Within rev-vdW-DF2, cyclo[C(CH3)CH2CH2CHCH] adsorbed on Hf/N-terminated HfN(100) is found to have a nearest surface Hf distance from adsorbate C of 2.41 Å and a longest carbon-carbon bond length in the adsorbate of 1.56 Å.